Relaxed structures from a DFT study of Zn at the Σ13 (431)[-111] symmetric tilt grain boundary in fcc Cu

They can include metastable forms and reference structures, such as a clean host or a free molecule. Learned potentials proposed many of the starting structures, and made any amorphous part.

A periodic cell (Cu203Zn), relaxed in r2SCAN with the first 30 atoms held:
204
Lattice="8.2576 5.2632 0 -2.0644 10.5264 0 0 0 24.3957" pbc="T T T"
Cu -0.011 1.46 0
Cu 4.099 2.841 0
Cu 1.796 4.2 0
Cu 4.048 5.269 0
Cu 2.053 6.723 0
Cu -0.03 8.105 0
Cu 6.164 8.105 0
Cu 3.86 9.463 0
Cu -0.081 10.531 0
Cu 6.112 10.532 0
Cu 4.118 11.986 0
Cu 5.925 14.727 0
Cu 0.014 5.767 1.167
Cu 6.208 5.767 1.167
Cu 2.079 11.029 1.167
Cu 2.089 2.034 1.319
Cu 4.154 7.297 1.319
Cu 6.218 12.56 1.319
Cu -0.046 3.351 1.593
Cu 2.018 8.614 1.593
Cu 4.084 13.877 1.593
Cu -0.046 3.351 22.803
Cu 2.018 8.614 22.803
Cu 4.084 13.877 22.803
Cu 2.089 2.034 23.076
Cu 4.154 7.297 23.076
Cu 6.218 12.56 23.076
Cu 0.014 5.767 23.229
Cu 6.208 5.767 23.229
Cu 2.079 11.029 23.229
Cu 4.131 4.705 2.212
Cu 0.002 9.969 2.213
Cu 6.196 9.968 2.213
Cu 0.05 0.905 2.392
Cu 2.115 6.166 2.392
Cu 4.179 11.429 2.391
Cu 2.076 12.866 2.75
Cu 0.012 7.603 2.751
Cu 6.206 7.603 2.752
Cu 2.031 3.76 3.07
Cu 4.096 9.023 3.07
Cu 6.16 14.288 3.069
Cu 0.018 5.153 3.514
Cu 6.21 5.153 3.514
Cu 2.082 10.415 3.513
Cu 2.084 1.341 3.801
Cu 4.148 6.604 3.802
Cu 6.213 11.868 3.802
Cu 0.001 2.735 4.136
Cu 2.065 7.997 4.135
Cu 4.13 13.261 4.132
Cu 4.117 4.138 4.563
Cu -0.012 9.403 4.563
Cu 6.182 9.402 4.564
Cu 0.013 0.311 4.861
Cu 2.078 5.573 4.863
Cu 4.142 10.836 4.86
Cu 0.012 6.99 5.21
Cu 6.205 6.99 5.21
Cu 2.076 12.253 5.208
Cu 2.056 3.14 5.567
Cu 4.12 8.402 5.566
Cu 6.185 13.667 5.565
Cu -0.001 4.548 5.935
Cu 6.192 4.547 5.932
Cu 2.063 9.809 5.931
Cu 4.132 5.983 6.259
Cu 0.004 11.249 6.258
Cu 6.197 11.249 6.259
Cu 0.01 2.13 6.625
Cu 2.074 7.391 6.624
Cu 4.138 12.656 6.618
Cu 4.118 3.541 6.982
Cu -0.01 8.806 6.981
Cu 6.184 8.805 6.984
Cu 2.054 4.958 7.332
Cu 4.119 10.222 7.327
Cu 6.183 15.488 7.328
Cu 0.014 6.393 7.632
Cu 6.208 6.392 7.631
Cu 2.078 11.655 7.628
Cu 6.193 13.064 8.049
Cu 2.064 2.534 8.056
Cu 4.13 7.795 8.052
Cu -0.017 3.93 8.392
Cu 2.049 9.191 8.386
Cu 4.11 14.456 8.386
Cu 4.115 5.378 8.681
Cu -0.016 10.643 8.679
Cu 6.18 10.644 8.68
Cu 0.035 1.51 9.125
Cu 2.101 6.771 9.123
Cu 4.16 12.037 9.109
Cu 4.114 2.928 9.441
Cu -0.008 8.194 9.435
Cu 6.183 8.192 9.441
Cu 2.015 4.363 9.802
Cu 4.082 9.62 9.791
Cu 6.142 14.894 9.795
Cu 0.004 5.829 9.99
Cu 6.194 5.827 9.987
Cu 2.061 11.083 9.981
Cu 2.109 1.915 10.602
Cu 4.174 7.182 10.595
Cu 6.243 12.454 10.576
Cu -0.027 3.24 10.874
Cu 2.033 8.504 10.868
Cu 4.098 13.781 10.862
Cu 4.107 4.769 11.031
Cu -0.033 10.025 11.028
Cu 6.18 10.028 11.029
Cu 0.253 1.065 12.164
Cu 2.064 3.81 12.197
Cu 0.075 5.262 12.207
Cu 6.253 5.27 12.206
Cu 2.327 6.334 12.164
Cu 0.02 7.689 12.185
Cu 6.213 7.694 12.186
Cu 4.119 9.065 12.197
Cu 2.096 10.526 12.204
Zn 4.374 11.592 12.177
Cu 2.078 12.962 12.188
Cu 6.187 14.335 12.197
Cu 4.096 4.759 13.367
Cu -0.041 10.014 13.368
Cu 6.173 10.017 13.37
Cu -0.034 3.221 13.513
Cu 2.026 8.487 13.517
Cu 4.092 13.768 13.529
Cu 2.1 1.903 13.777
Cu 4.165 7.17 13.785
Cu 6.238 12.444 13.808
Cu -0.009 5.819 14.42
Cu 6.179 5.817 14.421
Cu 2.048 11.074 14.423
Cu 2.002 4.351 14.592
Cu 4.07 9.609 14.601
Cu 6.13 14.883 14.6
Cu 4.105 2.918 14.953
Cu -0.015 8.185 14.96
Cu 6.174 8.181 14.953
Cu 0.026 1.5 15.269
Cu 2.093 6.761 15.271
Cu 4.153 12.027 15.283
Cu 4.102 5.368 15.715
Cu -0.028 10.634 15.716
Cu 6.168 10.634 15.717
Cu -0.028 3.918 16.004
Cu 2.039 9.181 16.009
Cu 4.1 14.445 16.01
Cu 2.056 2.525 16.335
Cu 4.122 7.786 16.339
Cu 6.185 13.055 16.343
Cu 0.006 6.385 16.768
Cu 6.199 6.384 16.768
Cu 2.07 11.647 16.769
Cu 2.043 4.949 17.064
Cu 4.109 10.213 17.068
Cu 6.174 15.479 17.068
Cu 4.109 3.533 17.414
Cu -0.018 8.799 17.416
Cu 6.175 8.797 17.414
Cu 0.004 2.123 17.769
Cu 2.069 7.384 17.77
Cu 4.132 12.648 17.776
Cu 4.126 5.977 18.136
Cu -0.002 11.242 18.136
Cu 6.191 11.242 18.137
Cu -0.009 4.54 18.462
Cu 6.185 4.539 18.464
Cu 2.056 9.802 18.465
Cu 2.05 3.133 18.828
Cu 4.115 8.395 18.829
Cu 6.179 13.66 18.83
Cu 0.008 6.984 19.186
Cu 6.201 6.983 19.185
Cu 2.072 12.246 19.187
Cu 0.009 0.305 19.534
Cu 2.073 5.568 19.532
Cu 4.138 10.83 19.535
Cu 4.113 4.134 19.833
Cu -0.016 9.398 19.834
Cu 6.178 9.398 19.833
Cu -0.002 2.729 20.261
Cu 2.063 7.991 20.262
Cu 4.127 13.255 20.263
Cu 2.081 1.335 20.594
Cu 4.146 6.598 20.593
Cu 6.21 11.862 20.594
Cu 0.015 5.148 20.882
Cu 6.208 5.148 20.883
Cu 2.079 10.411 20.884
Cu 2.028 3.757 21.325
Cu 4.093 9.02 21.326
Cu 6.157 14.284 21.326
Cu 0.01 7.599 21.643
Cu 6.204 7.599 21.643
Cu 2.075 12.862 21.644
Cu 0.05 0.9 22.006
Cu 2.114 6.163 22.006
Cu 4.178 11.425 22.006
Cu 4.128 4.7 22.184
Cu -0.001 9.963 22.185
Cu 6.193 9.963 22.184

A periodic cell (Cu203Zn), relaxed in r2SCAN with the first 30 atoms held:
204
Lattice="8.2576 5.2632 0 -2.0644 10.5264 0 0 0 24.3957" pbc="T T T"
Cu -0.011 1.46 0
Cu 4.099 2.841 0
Cu 1.796 4.2 0
Cu 4.048 5.269 0
Cu 2.053 6.723 0
Cu -0.03 8.105 0
Cu 6.164 8.105 0
Cu 3.86 9.463 0
Cu -0.081 10.531 0
Cu 6.112 10.532 0
Cu 4.118 11.986 0
Cu 5.925 14.727 0
Cu 0.014 5.767 1.167
Cu 6.208 5.767 1.167
Cu 2.079 11.029 1.167
Cu 2.089 2.034 1.319
Cu 4.154 7.297 1.319
Cu 6.218 12.56 1.319
Cu -0.046 3.351 1.593
Cu 2.018 8.614 1.593
Cu 4.084 13.877 1.593
Cu -0.046 3.351 22.803
Cu 2.018 8.614 22.803
Cu 4.084 13.877 22.803
Cu 2.089 2.034 23.076
Cu 4.154 7.297 23.076
Cu 6.218 12.56 23.076
Cu 0.014 5.767 23.229
Cu 6.208 5.767 23.229
Cu 2.079 11.029 23.229
Cu 4.131 4.706 2.212
Cu 0.002 9.969 2.213
Cu 6.196 9.97 2.213
Cu 0.05 0.904 2.391
Cu 2.115 6.167 2.392
Cu 4.179 11.431 2.393
Cu 0.012 7.603 2.751
Cu 6.205 7.604 2.75
Cu 2.077 12.867 2.751
Cu 2.031 3.761 3.069
Cu 4.096 9.024 3.07
Cu 6.16 14.287 3.07
Cu 0.018 5.153 3.514
Cu 6.211 5.153 3.513
Cu 2.082 10.416 3.514
Cu 2.084 1.341 3.801
Cu 4.148 6.605 3.802
Cu 6.213 11.868 3.804
Cu 0.001 2.735 4.134
Cu 2.065 7.998 4.136
Cu 4.13 13.261 4.135
Cu 4.118 4.14 4.562
Cu -0.011 9.402 4.564
Cu 6.182 9.403 4.565
Cu 0.013 0.31 4.861
Cu 2.078 5.574 4.861
Cu 4.143 10.837 4.863
Cu 0.012 6.99 5.211
Cu 6.205 6.991 5.209
Cu 2.076 12.253 5.21
Cu 2.056 3.14 5.564
Cu 4.121 8.404 5.568
Cu 6.185 13.666 5.568
Cu -0.001 4.548 5.934
Cu 6.193 4.548 5.933
Cu 2.064 9.81 5.934
Cu 4.133 5.986 6.258
Cu 0.004 11.249 6.258
Cu 6.197 11.25 6.262
Cu 0.009 2.131 6.621
Cu 2.075 7.392 6.624
Cu 4.139 12.656 6.624
Cu 4.12 3.543 6.977
Cu -0.008 8.806 6.983
Cu 6.184 8.806 6.983
Cu 2.055 4.959 7.329
Cu 4.119 10.223 7.332
Cu 6.184 15.487 7.328
Cu 0.014 6.393 7.632
Cu 6.207 6.394 7.629
Cu 2.078 11.655 7.63
Cu 2.063 2.536 8.048
Cu 4.13 7.799 8.056
Cu 6.195 13.063 8.057
Cu -0.017 3.931 8.39
Cu 2.049 9.191 8.39
Cu 4.115 14.458 8.389
Cu 4.117 5.38 8.678
Cu -0.013 10.644 8.679
Cu 6.18 10.643 8.682
Cu 0.029 1.512 9.113
Cu 2.101 6.769 9.119
Cu 4.165 12.035 9.121
Cu 4.118 2.932 9.426
Cu -0.008 8.193 9.44
Cu 6.181 8.193 9.44
Cu 2.016 4.365 9.8
Cu 4.081 9.63 9.805
Cu 6.153 14.899 9.801
Cu 0.005 5.827 9.989
Cu 6.196 5.826 9.988
Cu 2.065 11.086 9.988
Cu 2.093 1.917 10.572
Cu 4.175 7.18 10.592
Cu 6.246 12.446 10.593
Cu -0.031 3.238 10.871
Cu 2.041 8.493 10.868
Cu 4.117 13.773 10.862
Cu 4.112 4.769 11.027
Cu -0.009 10.028 11.032
Cu 6.181 10.027 11.03
Cu 0.266 1.065 12.167
Cu 2.056 3.801 12.197
Cu 0.069 5.262 12.206
Cu 6.269 5.259 12.206
Cu 2.327 6.324 12.164
Cu 0.029 7.687 12.185
Cu 6.218 7.682 12.186
Cu 4.142 9.057 12.197
Cu 2.156 10.495 12.208
Cu 4.409 11.585 12.155
Zn 2.089 12.931 12.195
Cu 6.205 14.332 12.196
Cu 4.1 4.76 13.37
Cu -0.02 10.016 13.367
Cu 6.167 10.016 13.366
Cu -0.04 3.222 13.516
Cu 2.031 8.473 13.519
Cu 4.11 13.755 13.524
Cu 2.082 1.905 13.809
Cu 4.165 7.169 13.788
Cu 6.234 12.433 13.783
Cu -0.013 5.816 14.419
Cu 6.179 5.818 14.419
Cu 2.045 11.076 14.423
Cu 2.001 4.354 14.593
Cu 4.065 9.619 14.588
Cu 6.137 14.886 14.592
Cu 4.108 2.923 14.967
Cu -0.02 8.182 14.953
Cu 6.169 8.184 14.953
Cu 0.018 1.501 15.279
Cu 2.089 6.758 15.276
Cu 4.153 12.025 15.274
Cu 4.103 5.371 15.718
Cu -0.03 10.633 15.718
Cu 6.164 10.634 15.713
Cu -0.03 3.919 16.006
Cu 2.035 9.179 16.006
Cu 4.102 14.447 16.006
Cu 2.053 2.526 16.342
Cu 4.119 7.79 16.335
Cu 6.184 13.054 16.333
Cu 0.004 6.384 16.767
Cu 6.196 6.386 16.768
Cu 2.067 11.647 16.77
Cu 2.043 4.949 17.066
Cu 4.106 10.213 17.063
Cu 6.171 15.477 17.067
Cu 4.11 3.536 17.419
Cu -0.02 8.797 17.414
Cu 6.173 8.799 17.413
Cu 0.002 2.123 17.773
Cu 2.067 7.384 17.771
Cu 4.132 12.649 17.769
Cu 4.125 5.979 18.137
Cu -0.005 11.241 18.138
Cu 6.189 11.242 18.133
Cu -0.01 4.54 18.463
Cu 6.184 4.54 18.463
Cu 2.055 9.802 18.463
Cu 2.049 3.133 18.831
Cu 4.114 8.397 18.827
Cu 6.178 13.659 18.828
Cu 0.006 6.983 19.184
Cu 6.2 6.985 19.185
Cu 2.071 12.247 19.186
Cu 0.008 0.304 19.534
Cu 2.072 5.568 19.534
Cu 4.137 10.831 19.532
Cu 4.112 4.135 19.835
Cu -0.017 9.397 19.833
Cu 6.177 9.399 19.832
Cu -0.003 2.728 20.262
Cu 2.062 7.991 20.261
Cu 4.126 13.255 20.261
Cu 2.08 1.335 20.595
Cu 4.145 6.599 20.593
Cu 6.209 11.862 20.593
Cu 0.014 5.148 20.883
Cu 6.207 5.149 20.883
Cu 2.079 10.411 20.882
Cu 2.028 3.757 21.326
Cu 4.093 9.02 21.324
Cu 6.157 14.283 21.325
Cu 0.01 7.599 21.643
Cu 6.203 7.6 21.643
Cu 2.075 12.863 21.643
Cu 0.05 0.899 22.006
Cu 2.114 6.163 22.006
Cu 4.178 11.426 22.005
Cu 4.128 4.701 22.185
Cu 0 9.963 22.184
Cu 6.192 9.964 22.184

A periodic cell (Cu203Zn), relaxed in r2SCAN with the first 30 atoms held:
204
Lattice="8.2576 5.2632 0 -2.0644 10.5264 0 0 0 24.3957" pbc="T T T"
Cu -0.011 1.46 0
Cu 4.099 2.841 0
Cu 1.796 4.2 0
Cu 4.048 5.269 0
Cu 2.053 6.723 0
Cu -0.03 8.105 0
Cu 6.164 8.105 0
Cu 3.86 9.463 0
Cu -0.081 10.531 0
Cu 6.112 10.532 0
Cu 4.118 11.986 0
Cu 5.925 14.727 0
Cu 0.014 5.767 1.167
Cu 6.208 5.767 1.167
Cu 2.079 11.029 1.167
Cu 2.089 2.034 1.319
Cu 4.154 7.297 1.319
Cu 6.218 12.56 1.319
Cu -0.046 3.351 1.593
Cu 2.018 8.614 1.593
Cu 4.084 13.877 1.593
Cu -0.046 3.351 22.803
Cu 2.018 8.614 22.803
Cu 4.084 13.877 22.803
Cu 2.089 2.034 23.076
Cu 4.154 7.297 23.076
Cu 6.218 12.56 23.076
Cu 0.014 5.767 23.229
Cu 6.208 5.767 23.229
Cu 2.079 11.029 23.229
Cu 4.128 4.7 2.212
Cu -0.001 9.963 2.212
Cu 6.192 9.963 2.212
Cu 0.049 0.899 2.39
Cu 2.113 6.162 2.392
Cu 4.178 11.425 2.391
Cu 0.01 7.598 2.752
Cu 6.203 7.599 2.752
Cu 2.075 12.862 2.751
Cu 2.028 3.756 3.071
Cu 4.093 9.018 3.074
Cu 6.157 14.281 3.072
Cu 0.013 5.145 3.513
Cu 6.206 5.146 3.512
Cu 2.078 10.409 3.513
Cu 2.08 1.334 3.802
Cu 4.144 6.597 3.802
Cu 6.208 11.859 3.802
Cu -0.003 2.726 4.134
Cu 2.061 7.989 4.136
Cu 4.126 13.252 4.135
Cu 4.112 4.131 4.564
Cu -0.017 9.394 4.563
Cu 6.176 9.394 4.565
Cu 0.007 0.3 4.861
Cu 2.072 5.564 4.864
Cu 4.136 10.828 4.864
Cu 0.006 6.979 5.21
Cu 6.199 6.981 5.208
Cu 2.071 12.244 5.208
Cu 2.05 3.13 5.565
Cu 4.114 8.392 5.57
Cu 6.179 13.655 5.567
Cu -0.008 4.535 5.934
Cu 6.184 4.535 5.931
Cu 2.056 9.798 5.933
Cu 4.124 5.973 6.26
Cu -0.004 11.236 6.26
Cu 6.19 11.236 6.261
Cu 0.002 2.117 6.621
Cu 2.068 7.378 6.627
Cu 4.133 12.644 6.624
Cu 4.11 3.529 6.984
Cu -0.018 8.79 6.981
Cu 6.175 8.793 6.985
Cu 2.044 4.944 7.335
Cu 4.109 10.209 7.333
Cu 6.173 15.471 7.327
Cu 0.006 6.377 7.628
Cu 6.194 6.379 7.624
Cu 2.071 11.643 7.626
Cu 2.055 2.521 8.052
Cu 4.121 7.781 8.061
Cu 6.186 13.044 8.057
Cu -0.03 3.911 8.395
Cu 2.038 9.172 8.387
Cu 4.102 14.438 8.387
Cu 4.098 5.363 8.682
Cu -0.03 10.621 8.68
Cu 6.167 10.628 8.683
Cu 0.012 1.494 9.108
Cu 2.091 6.757 9.13
Cu 4.156 12.021 9.127
Cu 4.111 2.915 9.444
Cu -0.018 8.171 9.438
Cu 6.171 8.177 9.448
Cu 1.997 4.351 9.808
Cu 4.07 9.609 9.8
Cu 6.129 14.87 9.796
Cu -0.015 5.809 9.976
Cu 6.175 5.808 9.971
Cu 2.055 11.065 9.971
Cu 4.167 7.168 10.614
Cu 6.234 12.432 10.612
Zn 2.089 1.882 10.669
Cu -0.051 3.209 10.9
Cu 2.031 8.49 10.879
Cu 4.094 13.748 10.878
Cu 4.094 4.753 11.033
Cu -0.034 9.984 11.035
Cu 6.162 10.016 11.032
Cu 2.062 3.829 12.219
Cu 0.059 5.269 12.191
Cu 6.247 5.258 12.185
Cu 2.321 6.337 12.212
Cu 0.022 7.69 12.216
Cu 6.207 7.688 12.226
Cu 4.127 9.073 12.199
Cu 2.134 10.532 12.191
Cu 4.391 11.597 12.222
Cu 2.103 12.965 12.242
Cu 6.189 14.331 12.197
Cu 0.224 1.055 12.357
Cu 4.109 4.776 13.372
Cu -0.011 10.034 13.372
Cu 6.169 10.035 13.367
Cu -0.03 3.264 13.541
Cu 2.035 8.506 13.522
Cu 4.11 13.773 13.531
Cu 2.115 1.932 13.819
Cu 4.167 7.187 13.8
Cu 6.239 12.447 13.8
Cu 0.003 5.831 14.409
Cu 6.2 5.838 14.399
Cu 2.07 11.098 14.409
Cu 2.02 4.374 14.61
Cu 4.078 9.633 14.594
Cu 6.149 14.903 14.589
Cu 4.122 2.938 14.96
Cu -0.011 8.196 14.957
Cu 6.178 8.2 14.96
Cu 0.037 1.516 15.271
Cu 2.1 6.779 15.275
Cu 4.166 12.041 15.273
Cu 4.12 5.389 15.718
Cu -0.012 10.648 15.719
Cu 6.179 10.647 15.716
Cu -0.018 3.936 16.014
Cu 6.18 3.939 16.005
Cu 2.046 9.199 16.005
Cu 2.065 2.541 16.348
Cu 4.128 7.805 16.342
Cu 6.194 13.069 16.337
Cu 0.014 6.396 16.765
Cu 6.209 6.397 16.762
Cu 2.079 11.661 16.765
Cu 2.057 4.966 17.071
Cu 4.118 10.228 17.065
Cu 6.184 15.491 17.065
Cu 4.121 3.549 17.415
Cu -0.01 8.81 17.415
Cu 6.182 8.81 17.416
Cu 0.011 2.133 17.772
Cu 2.075 7.398 17.771
Cu 4.14 12.662 17.769
Cu 4.135 5.992 18.138
Cu 0.005 11.252 18.138
Cu 6.198 11.254 18.135
Cu -0.001 4.551 18.465
Cu 6.194 4.552 18.462
Cu 2.064 9.814 18.462
Cu 2.057 3.144 18.833
Cu 4.121 8.408 18.831
Cu 6.186 13.67 18.829
Cu 0.014 6.993 19.184
Cu 6.207 6.993 19.184
Cu 2.078 12.257 19.184
Cu 0.015 0.313 19.534
Cu 2.08 5.577 19.535
Cu 4.144 10.841 19.533
Cu 4.119 4.143 19.832
Cu -0.01 9.405 19.833
Cu 6.183 9.407 19.833
Cu 0.002 2.736 20.262
Cu 2.067 8 20.262
Cu 4.131 13.263 20.26
Cu 2.085 1.343 20.593
Cu 4.15 6.607 20.594
Cu 6.214 11.869 20.593
Cu 0.019 5.155 20.883
Cu 6.213 5.155 20.882
Cu 2.083 10.419 20.881
Cu 2.031 3.763 21.328
Cu 4.096 9.026 21.328
Cu 6.16 14.288 21.327
Cu 0.012 7.604 21.644
Cu 6.206 7.604 21.644
Cu 2.077 12.868 21.644
Cu 0.051 0.904 22.005
Cu 2.116 6.168 22.005
Cu 4.18 11.432 22.005
Cu 4.132 4.707 22.182
Cu 0.003 9.969 22.182
Cu 6.196 9.97 22.183

A periodic cell (Cu203Zn), relaxed in r2SCAN with the first 30 atoms held:
204
Lattice="8.2576 5.2632 0 -2.0644 10.5264 0 0 0 24.3957" pbc="T T T"
Cu -0.011 1.46 0
Cu 4.099 2.841 0
Cu 1.796 4.2 0
Cu 4.048 5.269 0
Cu 2.053 6.723 0
Cu -0.03 8.105 0
Cu 6.164 8.105 0
Cu 3.86 9.463 0
Cu -0.081 10.531 0
Cu 6.112 10.532 0
Cu 4.118 11.986 0
Cu 5.925 14.727 0
Cu 0.014 5.767 1.167
Cu 6.208 5.767 1.167
Cu 2.079 11.029 1.167
Cu 2.089 2.034 1.319
Cu 4.154 7.297 1.319
Cu 6.218 12.56 1.319
Cu -0.046 3.351 1.593
Cu 2.018 8.614 1.593
Cu 4.084 13.877 1.593
Cu -0.046 3.351 22.803
Cu 2.018 8.614 22.803
Cu 4.084 13.877 22.803
Cu 2.089 2.034 23.076
Cu 4.154 7.297 23.076
Cu 6.218 12.56 23.076
Cu 0.014 5.767 23.229
Cu 6.208 5.767 23.229
Cu 2.079 11.029 23.229
Cu 4.131 4.705 2.212
Cu 0.002 9.968 2.213
Cu 6.196 9.97 2.213
Cu 0.051 0.903 2.392
Cu 2.115 6.167 2.391
Cu 4.179 11.43 2.392
Cu 6.205 7.604 2.749
Cu 0.012 7.603 2.752
Cu 2.077 12.866 2.75
Cu 2.031 3.761 3.069
Cu 4.096 9.024 3.069
Cu 6.16 14.286 3.071
Cu 0.018 5.154 3.513
Cu 6.211 5.152 3.513
Cu 2.082 10.415 3.514
Cu 2.084 1.341 3.802
Cu 4.149 6.604 3.801
Cu 6.213 11.868 3.803
Cu 0.001 2.735 4.133
Cu 2.066 7.997 4.136
Cu 4.13 13.26 4.135
Cu 4.117 4.139 4.562
Cu -0.011 9.402 4.565
Cu 6.182 9.403 4.564
Cu 0.013 0.31 4.862
Cu 2.078 5.574 4.861
Cu 4.142 10.835 4.862
Cu 0.012 6.991 5.211
Cu 6.205 6.991 5.206
Cu 2.076 12.252 5.209
Cu 2.056 3.14 5.564
Cu 4.121 8.402 5.566
Cu 6.185 13.667 5.569
Cu -0.001 4.548 5.932
Cu 6.192 4.546 5.931
Cu 2.064 9.809 5.934
Cu 4.132 5.985 6.257
Cu 0.004 11.249 6.26
Cu 6.197 11.249 6.26
Cu 0.01 2.131 6.62
Cu 2.075 7.393 6.626
Cu 4.139 12.654 6.623
Cu 4.119 3.541 6.979
Cu -0.009 8.806 6.985
Cu 6.183 8.806 6.981
Cu 2.054 4.96 7.327
Cu 4.119 10.22 7.331
Cu 6.183 15.487 7.331
Cu 0.015 6.393 7.632
Cu 6.207 6.394 7.622
Cu 2.079 11.654 7.63
Cu 2.065 2.536 8.05
Cu 4.13 7.797 8.055
Cu 6.196 13.061 8.056
Cu -0.018 3.931 8.386
Cu 2.048 9.192 8.393
Cu 4.113 14.453 8.386
Cu 4.112 5.376 8.675
Cu -0.012 10.643 8.681
Cu 6.18 10.643 8.68
Cu 0.035 1.511 9.116
Cu 2.099 6.771 9.124
Cu 4.166 12.034 9.12
Cu 4.119 2.928 9.433
Cu -0.01 8.192 9.444
Cu 6.183 8.195 9.439
Cu 2.011 4.364 9.796
Cu 4.082 9.628 9.802
Cu 6.149 14.891 9.8
Cu 0.001 5.826 9.989
Cu 6.19 5.826 9.97
Cu 2.071 11.091 9.99
Cu 2.114 1.921 10.584
Cu 4.172 7.182 10.592
Cu 6.239 12.444 10.593
Cu -0.026 3.243 10.866
Cu 2.039 8.503 10.873
Cu 4.1 13.762 10.868
Cu 4.096 4.76 11.025
Cu -0.01 10.031 11.031
Cu 6.174 10.032 11.03
Cu 0.296 1.08 12.169
Cu 2.06 3.8 12.197
Cu 0.066 5.258 12.206
Zn 6.272 5.282 12.206
Cu 2.323 6.325 12.165
Cu 0.03 7.683 12.186
Cu 6.222 7.715 12.185
Cu 4.131 9.071 12.197
Cu 2.141 10.523 12.207
Cu 4.392 11.595 12.165
Cu 2.083 12.948 12.185
Cu 6.213 14.323 12.197
Cu 4.086 4.75 13.371
Cu -0.02 10.02 13.367
Cu 6.163 10.021 13.367
Cu -0.033 3.226 13.522
Cu 2.032 8.485 13.514
Cu 4.092 13.744 13.518
Cu 2.105 1.91 13.795
Cu 4.162 7.17 13.787
Cu 6.229 12.431 13.787
Cu -0.015 5.816 14.419
Cu 6.174 5.816 14.438
Cu 2.055 11.082 14.419
Cu 1.998 4.353 14.597
Cu 4.067 9.617 14.592
Cu 6.136 14.879 14.594
Cu -0.019 8.182 14.95
Cu 4.109 2.919 14.96
Cu 6.173 8.185 14.954
Cu 0.026 1.501 15.276
Cu 2.089 6.761 15.27
Cu 4.156 12.024 15.274
Cu 4.098 5.367 15.721
Cu -0.026 10.634 15.715
Cu 6.165 10.633 15.716
Cu -0.03 3.919 16.009
Cu 2.037 9.181 16.003
Cu 4.102 14.442 16.01
Cu 2.056 2.527 16.34
Cu 4.121 7.787 16.335
Cu 6.186 13.052 16.335
Cu 0.005 6.385 16.766
Cu 6.198 6.386 16.776
Cu 2.07 11.646 16.768
Cu 2.042 4.95 17.067
Cu 4.108 10.211 17.064
Cu 6.173 15.477 17.064
Cu 4.11 3.534 17.418
Cu -0.019 8.798 17.412
Cu 6.174 8.799 17.415
Cu 0.004 2.123 17.773
Cu 2.068 7.385 17.768
Cu 4.133 12.646 17.771
Cu 4.125 5.978 18.138
Cu -0.003 11.242 18.136
Cu 6.19 11.242 18.135
Cu -0.009 4.54 18.464
Cu 6.185 4.538 18.465
Cu 2.056 9.801 18.462
Cu 2.05 3.133 18.831
Cu 4.114 8.395 18.828
Cu 6.179 13.659 18.827
Cu 0.008 6.984 19.184
Cu 6.201 6.984 19.189
Cu 2.072 12.246 19.186
Cu 0.009 0.305 19.533
Cu 2.073 5.568 19.534
Cu 4.137 10.83 19.533
Cu 4.112 4.134 19.835
Cu -0.016 9.398 19.832
Cu 6.177 9.398 19.833
Cu -0.002 2.729 20.262
Cu 2.062 7.991 20.26
Cu 4.127 13.254 20.262
Cu 2.081 1.335 20.594
Cu 4.145 6.598 20.595
Cu 6.21 11.862 20.593
Cu 0.014 5.148 20.883
Cu 6.208 5.148 20.883
Cu 2.079 10.411 20.883
Cu 2.028 3.757 21.326
Cu 4.093 9.02 21.325
Cu 6.157 14.283 21.324
Cu 0.01 7.599 21.642
Cu 6.204 7.6 21.644
Cu 2.075 12.862 21.644
Cu 0.05 0.9 22.005
Cu 2.114 6.163 22.006
Cu 4.179 11.426 22.006
Cu 4.128 4.7 22.185
Cu -0.001 9.963 22.184
Cu 6.193 9.964 22.184
